Computed values

Within PBE, the (010) facet of PdNiTe4 (space group C2/m, No. 12) (film thickness 6.0 Å) is found to have an electronic density of states near the Fermi level (within about 0.2 eV) of 0.676 states/eV per atom.
The (010) facet of TaNbGa6 (space group C2/m, No. 12) (film thickness 3.8 Å) was studied in PBE, where its electronic density of states near the Fermi level (within about 0.2 eV) equals 0.614 states/eV per atom.
Within AM05, the (010) facet of NbMo (space group Cmmm, No. 65) (film thickness 18.4 Å) is found to have an electronic density of states near the Fermi level (within about 0.2 eV) of 0.789 states/eV per atom.
The (10-11) surface of anti-CdI2-type Ti2O (space group P-3m1) (11.4 Å film) was studied in PBE, where its electronic density of states near the Fermi level (within about 0.2 eV) equals 0.589 states/eV per atom.
Within r2SCAN, a thin (10-10)-oriented layer of palladium ditelluride (thickness ~10 Å, Se replacing the outermost Te atoms) is found to have an electronic density of states near the Fermi level (within about 0.2 eV) of 0.335 states/eV per atom.
marcasite-type chromium diantimonide was studied in PBEsol (remark: not the ground state), where its electronic density of states near the Fermi level (within about 0.2 eV) equals 0.553 states/eV per atom, its spin polarisation in the vicinity of the Fermi level equals -92.75 % and its maximum local spin moment equals 2.011 μ_B. Experimentally, it has an ordered moment of 1.94 μB (marcasite/loellingite type, for Cr, 4 K, neutron diffraction).
The (0001) facet of hcp ruthenium metal (film thickness 6.4 Å) was studied in r2SCAN, where its electronic density of states near the Fermi level (within about 0.2 eV) equals 0.900 states/eV per atom.
The (110) facet of TiNbCu4 (space group Amm2, No. 38) (film thickness 7.7 Å) was studied in WC, where its electronic density of states near the Fermi level (within about 0.2 eV) equals 0.752 states/eV per atom.
A thin (100)-oriented layer of TaW (film thickness ~10 Å) was studied in LDA, where its electronic density of states near the Fermi level (within about 0.2 eV) equals 1.237 states/eV per atom.
Within PBEsol, the (11-20) facet of Mn2BiAs (space group P-6m2, No. 187) (film thickness 3.8 Å) is found to have an electronic density of states near the Fermi level (within about 0.2 eV) of 0.760 states/eV per atom, a spin polarisation in the vicinity of the Fermi level of -9.41 % and a maximum local spin moment of 3.029 μ_B.
W3Mo (space group Cmmm, No. 65) was studied in PBEsol, where its electronic density of states near the Fermi level (within about 0.2 eV) equals 0.498 states/eV per atom.
Within PBE, the (010) facet of iron diantimonide (space group Pnnm, No. 58) (film thickness 16.3 Å) is found to have an electronic density of states near the Fermi level (within about 0.2 eV) of 0.843 states/eV per atom, a spin polarisation in the vicinity of the Fermi level of -33.89 % and a maximum local spin moment of 2.008 μ_B.
TiVP2Te6 (space group C2, No. 5) was studied in LDA, where its electronic density of states near the Fermi level (within about 0.2 eV) equals 0.625 states/eV per atom, its spin polarisation in the vicinity of the Fermi level equals 28.77 % and its maximum local spin moment equals 1.811 μ_B.
Within WC, FeCo2Ni (space group I-4m2, No. 119) is found to have an electronic density of states near the Fermi level (within about 0.2 eV) of 0.828 states/eV per atom, an average electron speed at the Fermi level of 3.178 10⁵ m/s, a spin polarisation in the vicinity of the Fermi level of -57.19 % and a maximum local spin moment of 2.569 μ_B.
The (110) facet of Mo2Cr (space group I4/mmm, No. 139) (film thickness 8.7 Å) was studied in WC (remark: doubtful), where its electronic density of states near the Fermi level (within about 0.2 eV) equals 1.044 states/eV per atom.
Within PBE, the (100) facet of TaIrSi2 (space group Pmn21, No. 31) (film thickness 10.3 Å) is found to have an electronic density of states near the Fermi level (within about 0.2 eV) of 0.448 states/eV per atom.
Within LDA, the (11-20) facet of hexagonal molybdenum phosphide (film thickness 9.7 Å) is found to have an electronic density of states near the Fermi level (within about 0.2 eV) of 0.909 states/eV per atom.
The (100) facet of Y2Ni2Ge (space group Immm, No. 71) (film thickness 4.1 Å) was studied in r2SCAN+rVV10, where its electronic density of states near the Fermi level (within about 0.2 eV) equals 0.740 states/eV per atom.
Ta2TiC3 (space group I4/mmm) was studied in r2SCAN, where its electronic density of states near the Fermi level (within about 0.2 eV) equals 0.292 states/eV per atom.
Within PBEsol, the (010) facet of CoNiSi2 (space group Pmn21, No. 31) (film thickness 15.4 Å) is found to have an electronic density of states near the Fermi level (within about 0.2 eV) of 0.548 states/eV per atom.
Within PBEsol, a thin (110)-oriented layer of HfRu (thickness ~11 Å, Nb replacing the outermost Hf atoms) is found to have an electronic density of states near the Fermi level (within about 0.2 eV) of 0.573 states/eV per atom.
A thin (100)-oriented layer of IrCoGeSi (thickness ≈ 14 Å, indices referred to the ordered cell, Ta substituted for the outermost Ge) was studied in PBE, where its electronic density of states near the Fermi level (within about 0.2 eV) equals 0.458 states/eV per atom.
The (100) facet of WGeSi (space group I4mm, No. 107) (film thickness 8.2 Å) was studied in RPBE, where its electronic density of states near the Fermi level (within about 0.2 eV) equals 0.551 states/eV per atom.
AuInSn (space group R-3m) was studied in PBE+D3(BJ), where its electronic density of states near the Fermi level (within about 0.2 eV) equals 0.363 states/eV per atom.